First-principles data

Q: What does HSE06@PBE give for MgSe$_{2}$Zn(11$\bar{2}$0) [R3m] (4.1 Å thin film)?
A: The calculated VBM–CBM gap is 3.7 eV.